DFT results

According to PBE0-D3(BJ)//ωB97X-D3(BJ), the gas-phase dissociative ionization e⁻ + Si(SH)3 → Si(SH)2⁺ + SH + 2 e⁻ (remark: not checked against measurements) has a thermodynamic threshold (T = 0 K) of 10.65 eV.

At the r2SCAN-D4//ωB97X-D3(BJ) level, the gas-phase dissociative electron attachment e⁻ + Ni(EtCp)H → NiH + EtCp⁻ (remark: not checked against measurements) shows a thermodynamic threshold (T = 0 K) of 1.47 eV.